DFT results

| Compound | Space group | System | Functional | Median mean free path of heat-carrying phonons [nm] | Median lifetime of heat-carrying phonons [ps] |
|---|---|---|---|---|---|
| K2LiVO4 | C2/m | at 300 K | r²SCAN | 4.7 | 1.8 |